Simulation summary

1. bcc Mo(110) roughened by 0.5 monolayer of its own atoms on random lattice sites, mean of 2 realizations, slab cross-section 112 Å²: DFT (r2SCAN) (remark: not checked against measurements) fraction of reflected electrons with conserved in-plane wavevector 0.30, fraction of electron reflection that is interband 0.44
2. the (31-41) twin boundary in WC-type WC: DFT-PBEsol (remark: not checked against measurements) GBE (grain boundary energy) 3.724 J/m^2